Simulation summary

TiVSn2S8 [P2/m]; TM; net magnetic moment μ 0.1 μB/atom
Hf5BN4 [I4/m]; AM05; DOS within ~0.4 eV of EF 0.246 states/eV per atom
CsKO (0 0 1) surface [C2/m], film 13.5 angstroms in thickness; LDA; valence band maximum below the vacuum level 2.1 eV
BeHg3Te4 [I-42m]; HSE06; volume per atom 31 Å³/atom
Be12Pd [I4/mmm], neutral hydrogen at an interstitial site (H_i), 52-atom host supercell; HSEsol; DOS within ~0.4 eV of EF 0.119 states/eV per atom
Zn4SnGeO8 [C2/m], neutral germanium on the zinc site (GeZn) (4-fold site), 28-atom host supercell; TASK; calculated E_LUMO − E_HOMO 0.753 eV
VS2 (vanadium disulfide) [Cmce], ultrathin sheet, 1-layer-thick film; PBEsol+DMFT; max. long-lived d moment (PM state) 0.476 μ_B; largest instantaneous d-shell magnetic moment 1.803 μ_B; mass enhancement m*/m 1.501
Ru4IrNiAl6 [P4mm], neutral vacancy on the aluminum sublattice (VAl) (site 1 of 6), 48-site supercell, all Δμ = 0 relative to the elemental phases; PBEsol; E_f 4.3 eV